crystal	symmetry	method	bulk modulus K [GPa]
VPO5	C2/c	PET-OMAD-S (machine-learned potential)	76
Al6SbAs5	R3	r2SCAN meta-GGA	72